Computed values

| formula | space group | theory | shear modulus [GPa] | Young's modulus [GPa] |
|---|---|---|---|---|
| Td-NbIrTe4 | - | r²SCAN+rVV10 | 20 | 52 |
| margarosanite (Ca2PbSi3O9) | - | r2SCAN meta-GGA | 40 | 102 |
| Ba2Ti3Nb4O18 | P21/c | r2SCAN meta-GGA | 58 | 148 |
| Ni2CuSb | Fm-3m | r2SCAN meta-GGA | 32 | 90 |